Calculated properties

Crystal  Space group  Theory  Calculated band-gap energy [eV]
osmium tetroxide  I-42m, tetragonal  GW (G0W0 from HSE06)  6.96